Calculated properties

## Sc4Zn (I4/mmm, no. 139), (1 0 1) slab, 6.4 Å thick film
HSE06 hybrid DFT results
density of states within about 0.2 eV of the Fermi level: 0.738 states/eV per atom

## YTe2 (P4/nmm, no. 129), (1 0 0) slab, 11.0 Å thick film
optPBE-vdW results
remark: doubtful
density of states within about 0.2 eV of the Fermi level: 0.446 states/eV per atom

## CaYS2 (P6_3/mmc, no. 194), (11-20) slab, 7.7 Å thick film
DFT-LDA results
density of states within about 0.2 eV of the Fermi level: 0.619 states/eV per atom

## Sc2CuGa3 (P3m1, no. 156), (11-20) slab, 4.2 Å thick film
HISS results
density of states within about 0.2 eV of the Fermi level: 0.503 states/eV per atom

## LuSn2, (001) film, about 8 Å thick
HSE06 hybrid DFT results
density of states within about 0.2 eV of the Fermi level: 0.403 states/eV per atom

## IrCo (P-3m1), (10-10) surface, 4.6 Å film
HISS results
density of states within about 0.2 eV of the Fermi level: 0.362 states/eV per atom
spin polarisation near the Fermi level: 19.35 %
largest spin moment on one atom: 2.257 μB

## Fe (P6/mmm, no. 191), (11-20) slab, 9.5 Å thick film
r2SCAN meta-GGA results
density of states within about 0.2 eV of the Fermi level: 0.860 states/eV per atom
spin polarisation near the Fermi level: -66.91 %
largest spin moment on one atom: 2.980 μB

## Mn2Pt6Ni (Fmmm, no. 69), (0 0 1) slab, 5.8 Å thick film
DFT-LDA results
remark: not the ground state
density of states within about 0.2 eV of the Fermi level: 1.125 states/eV per atom
spin polarisation near the Fermi level: 33.53 %
largest spin moment on one atom: 3.630 μB

## Pt2AgCu4 (R3m, no. 160), (11-20) slab, 5.4 Å thick film
r2SCAN meta-GGA results
density of states within about 0.2 eV of the Fermi level: 0.343 states/eV per atom

## Mg2YGa4 (C2/c, no. 15), (0 0 1) slab, 5.7 Å thick film
DFT (PBEsol) results
density of states within about 0.2 eV of the Fermi level: 0.446 states/eV per atom

## YPt5Al2 (I4/mmm, no. 139)
optB88-vdW results
density of states within about 0.2 eV of the Fermi level: 0.219 states/eV per atom

## Ti2Rh (I4/mmm, no. 139)
r2SCAN+D3(BJ)-ATM results
density of states within about 0.2 eV of the Fermi level: 0.425 states/eV per atom
mean Fermi velocity: 4.380 10⁵ m/s

## Mg6In2N (Fm-3m, no. 225), (1 1 1) slab, 20.4 Å thick film
HSEsol results
density of states within about 0.2 eV of the Fermi level: 0.355 states/eV per atom

## Rh2Co4Pt (R3m, no. 160)
vdW-DF2 results
density of states within about 0.2 eV of the Fermi level: 1.368 states/eV per atom
spin polarisation near the Fermi level: -23.20 %
largest spin moment on one atom: 1.680 μB

## ZrCoBC, (100) film, thickness: approx. 10 Å, indexing: ordered cell, substitution: Pt for outermost Co
DFT (PBEsol) results
density of states within about 0.2 eV of the Fermi level: 0.390 states/eV per atom

## C40 TiSi2 (P6_222, no. 180), (11-20) slab, 3.9 Å thick film
HSE06 hybrid DFT results
density of states within about 0.2 eV of the Fermi level: 0.473 states/eV per atom

## Rh5Cu (C2/m, no. 12)
vdW-DF-C09 results
density of states within about 0.2 eV of the Fermi level: 1.602 states/eV per atom

## Mg4YPt5 (P4/mmm, no. 123)
mBEEF results
density of states within about 0.2 eV of the Fermi level: 0.253 states/eV per atom

## SrMgPdGe2 (I-4m2), (100) surface, 4.3 Å film
r2SCAN meta-GGA results
remark: doubtful
density of states within about 0.2 eV of the Fermi level: 0.480 states/eV per atom

## CaRh2Al2 (P4/mbm), (100) surface, 7.4 Å film
WC results
density of states within about 0.2 eV of the Fermi level: 0.457 states/eV per atom

## BaRu2Ge2 (Fddd, no. 70), (1 0 0) slab, 11.0 Å thick film
HSE06 hybrid DFT results
density of states within about 0.2 eV of the Fermi level: 0.312 states/eV per atom

## InBiS2 (P2_1/m, no. 11), (1 0 0) slab, 12.5 Å thick film
DFT-LDA results
density of states within about 0.2 eV of the Fermi level: 0.140 states/eV per atom

## SrAg2GaGe (I4mm, no. 107), (1 0 0) slab, 9.0 Å thick film
r2SCAN meta-GGA results
density of states within about 0.2 eV of the Fermi level: 0.338 states/eV per atom

## BaMgAg (Pnma), (001) surface, 4.5 Å film
rev-vdW-DF2 results
density of states within about 0.2 eV of the Fermi level: 0.793 states/eV per atom

## NbWMo4 (Cmm2, no. 35), (1 0 0) slab, 9.5 Å thick film
HISS results
density of states within about 0.2 eV of the Fermi level: 0.597 states/eV per atom

## Mg2Y3Ag (P4/mmm, no. 123)
DFT (PBEsol) results
density of states within about 0.2 eV of the Fermi level: 1.044 states/eV per atom
shear modulus (Hill average): 24.55 GPa
Young's modulus (Hill average): 63.47 GPa
elastic constant C11: 73.02 GPa
elastic constant C12: 45.78 GPa
elastic constant C13: 41.02 GPa

## MgYAu2 (P6_3/mmc, no. 194), (10-10) slab, 12.0 Å thick film
r2SCAN+SOC results
remark: doubtful
density of states within about 0.2 eV of the Fermi level: 0.510 states/eV per atom

## RuIr2Co2 (R-3m, no. 166)
r2SCAN+rVV10 results
density of states within about 0.2 eV of the Fermi level: 1.079 states/eV per atom
spin polarisation near the Fermi level: -15.48 %
largest spin moment on one atom: 1.998 μB

## AlB2-type TiB2 (P6/mmm, no. 191), (10-11) slab, 10.1 Å thick film
HSE06 hybrid DFT results
density of states within about 0.2 eV of the Fermi level: 0.222 states/eV per atom

## Ti6In2N (P-3m1, no. 164), (10-10) slab, 10.2 Å thick film
DFT (PBEsol) results
density of states within about 0.2 eV of the Fermi level: 1.419 states/eV per atom

## Mg2YAs2, (11-20) film, thickness: approx. 11 Å, indexing: ordered cell, substitution: In for outermost Mg
DFT-LDA results
density of states within about 0.2 eV of the Fermi level: 0.313 states/eV per atom

## TaNb2W8 (C2/m, no. 12), (1 0 0) slab, 7.8 Å thick film
r2SCAN+rVV10 results
density of states within about 0.2 eV of the Fermi level: 0.881 states/eV per atom